Calculated properties

CoFePt2 (#119) was studied in r2SCAN meta-GGA (remark: not the ground state), where its formation energy equals -0.1 eV/atom.